Simulation summary

compound  functional  remark  substitution energy of Si for Al relative to bulk Si and bulk Al [eV]
Si_Al in NiAl(100) (Al termination, depth 2.9 Å)  RPBE on rescaled rev-vdW-DF2 geometries  the same calculation in rev-vdW-DF2 missed its lab check on pure metals; the clean slab may be magnetic  0.51